First-principles data

According to N12-SX, orthorhombic ordered Cd0.5Zn0.5S (No. 31) has a calculated band gap of 2.71 eV.
According to LDA, the (101) surface of Ca3Ga2O6 (I4/mmm) (7.4 Å film) has an ionization potential of 5.58 eV.
At the HSE06 level, monoclinic ordered PbS0.5Te0.5 (No. 12) shows a calculated band gap of 1.04 eV.
According to HSE06+D3, an atomically thin sheet of monoclinic N2S3Cl2 (No. 4) (1 ML) has a cleavage energy of 0.18 J/m².
According to PBEsol, V substituting for Cr in Cr4Fe5 (I4/mmm) (1 in 12) (remark: doubtful) has a net spin moment of the cell of 27.26 μB.
According to r²SCAN, the Sc_Ti defect in A15 IrTi3 (1-in-24 replacement) has a lattice constant a of 5.015 Å, a mean distance from the doped site to its 14 nearest neighbours of 2.952 Å and a change in volume per atom of 0.954 %.
At the HSE12s level, a (100)-oriented slab of IrLa3 (with a thickness of about 11 Å) shows a calculated band gap of 0.00 eV.
At the PBEsol level, tetragonal SnFe8 (No. 139) shows a net moment of 0.49 μB per atom.
According to HSE06, cubic Al2CuPd (No. 225) has a density of states within about 0.2 eV of the Fermi level of 0.172 states/eV per atom and a mean Fermi velocity of 14.20 10⁵ m/s.
At the HISS level, a (0001) slab of rhombohedral NiMgO3 (No. 148) (d_slab = 4.5 Å) shows an electron affinity of 2.29 eV.
According to PBEsol+D3(BJ), the Ag_Hg defect in trigonal Zn2HgMg3Te6 (No. 156) (1-in-4 replacement) (remark: doubtful: it includes the strain energy of another functional's geometry) has a substitution energy of 0.71 eV.
At the HSE06 level, Ti4Fe2As3 (Amm2) (remark: doubtful) shows an energy of formation of -0.75 eV per atom.
According to HSE06, the (010) surface of Ag2GeS2Te (Imm2) (11.9 Å film) has a calculated band gap of 1.11 eV.
At the PBEsol level, a (1 0 0) slab of tetragonal GdTe2 (No. 129) (d_slab = 6.6 Å) shows a spin polarisation near the Fermi level of -22.39 % and a largest spin moment on one atom of 6.945 μB.
According to PBEsol, the As_Co defect in C15 Co2Ti (No. 227) (1-in-16 replacement) has a density of states within about 0.4 eV of the Fermi level of 1.341 states/eV per atom.
According to HSE06, a (110)-oriented slab of CoLiNa2H6 (~7 Å thick, outermost H replaced by F) has a calculated smallest direct gap of 3.857 eV.